Simulation summary

compound	symmetry	functional	V/N [Å3/atom]
Y2NbIr4Ga3	P-4m2	r²SCAN	18
HfFeAs	Pnma	r²SCAN	16
Rb3BeF5	I4/mcm	r²SCAN	17
CaNiAs	I41md	r²SCAN	19
La2Au2Bi	P4/mbm	r2SCAN+rVV10	27
Tl3P11	Cm	r2SCAN+rVV10	24
BiGaTe	Pm	r2SCAN+rVV10	35
LiCa7Ge3H3	Pnma	r²SCAN	21
Ba5Au2N2	C2/m	r2SCAN+rVV10	34
TlHg2MoF6	Immm	r2SCAN+U	21
Ba3As2S8	P-3m1	r2SCAN+rVV10	26
BaBi2S4	Cmcm	r2SCAN+rVV10	27
La4SbTe3	Cmmm	r2SCAN+rVV10	34
CrIrPt2	P4mm	r²SCAN	14
LaCePr2N4	P2/m	r²SCAN	18
Rb2Y2USe6	C2/m	r2SCAN+rVV10	33
Ta3WMo4	P4/mmm	r²SCAN	16
Mg3In2Se6	R3	r2SCAN+rVV10	28
RbLiNpTe3	Cmcm	r2SCAN+rVV10	34
RbNaHg4	P6/mmm	r²SCAN	31
Sr2Rh5As4	Fmmm	r²SCAN	19
Ca4IrPt	C2/c	r²SCAN	27
AgInSiSe4	I-4	r2SCAN+rVV10	25
C24H22K2O12P4	P-1	r2SCAN+rVV10	10